Computed values

## Be2MgS3 (Cc)
SCAN results
remark: doubtful: it includes the strain energy of another functional's geometry
formation energy from the elements: -1.35 eV per atom

## C3H6N8O (P2_1/c), under 4 GPa pressure
r2SCANh results
computed minimum direct band gap: 3.842 eV

## chromium(II) selenide (I-4m2)
AM05+SOC results
net magnetization: 0.00 μB/atom

## C10H5ClO3 (P-1), at 6 GPa
HSE06+D3(BJ) results
remark: doubtful
orientationally averaged effective hole mass (harmonic average): 6.479 m_0

## TaCu (Pm-3m)
PET-MAD-S 1.6 (machine-learned potential) results
formation energy from the elements: 0.27 eV per atom

## Sn2Hg2AsSb3 (C2)
vdW-DF2 results
volume: 38.5 A^3/atom

## C5H5BrNO4Re (P-1)
HSE06+D3(BJ) results
computed minimum direct band gap: 4.207 eV

## Pu2Pt2Ge (P4/mbm)
DFT (PBEsol) results
remark: not the ground state
elastic stiffness c13: 111.3 GPa
elastic stiffness c33: 164.9 GPa
elastic stiffness c44: 46.09 GPa
largest local magnetic moment (spin contribution): 4.616 μ_B
ν_VRH: 0.375
speed of sound (longitudinal, polycrystalline): 3.265 km s⁻¹